Simulation summary

GGA-PBEsol run on Ru in P63/mmc, No. 194, atomic N adsorbate on the (0001)-oriented surface, unreconstructed vicinal (01-19) surface, close-packed B steps (triangular microfacet) alternating with A steps, mean terrace width 10.5 Å, N adsorbed in an hcp hollow site at the terrace center, bound to 3 terrace Ru atoms, one N per 8.1 Å of step length finished: height above the unrelaxed terrace = 0.99 Å, shortest N-Ru distance = 1.91 Å
GGA-PBEsol run on Ni in Fm-3m, No. 225, Ag solute atom at the (111) surface, stepped (557) surface, unreconstructed, close-packed {100}-faceted steps, 12.0 Å terraces, atomic Ag adsorbed at hcp terrace sites 7.3 Å apart parallel to the step finished: height above the unrelaxed terrace = 2.05 Å, shortest Ag-Ni distance = 2.53 Å
GGA-PBEsol run on Cu in Fm-3m, No. 225, atomic H adsorbate on the (111)-oriented surface, surface: vicinal (557) (no reconstruction), step: type A (close-packed, square microfacet), terrace width: 12.4 Å, coverage: 1 H per 7.6 Å of step, site: terrace-center hcp, coordination: 3 terrace Cu finished: height above the unrelaxed terrace = 0.95 Å, shortest H-Cu distance = 1.72 Å